α-Al2O3 (0001), clean surface, reaction Al* + TiCl4(g) → [1 Ti in Al's place, with 1 Cl adsorbed]* + AlCl3(g) at a top Al atom (originally bonded to 3 O), 1.37 nm² surface cell by RPBE//r²SCAN+rVV10 (remark: not checked against measurements) => conversion reaction energy -0.77 eV
clean a-HfO2, reaction Hf* + WF6(g) → [1 W in Hf's place, with 2 F adsorbed]* + HfF4(g) at a top Hf atom (originally bonded to 5 O), 1.19 nm² surface cell by ωB97M-V//r²SCAN+rVV10 (remark: not checked against measurements; one patch of a glass that a learned potential made) => conversion reaction energy -2.74 eV